Crystal	Symmetry	Theory	Result
Au₃Si₄P₄H	P3m1, No. 156	r²SCAN	formation energy from the elements -0.15 eV atom⁻¹
KNbS₂	P6₃/mmc, No. 194	HSE	calculated band gap 1.16 eV